HSE06 gives Pd adatom on a freestanding 1T-phase ZrS2 monolayer (remark: such sites, shapes and spins missed their lab check) an elevation of the palladium atom above the sheet's outer plane of atoms with charge +1 of 0.79 Å, a Bader partial charge on the Pd atom, cell charge +1 of 0.26 e, a total spin magnetisation (q = 0) of 0.0 μB, a nearest-neighbor distance of the Pd atom (to S) in the 0 charge state of 2.36 Å, an elevation of the palladium atom above the sheet's outer plane of atoms with charge 0 of 0.67 Å and a Bader partial charge on the Pd atom, cell charge 0 of -0.01 e.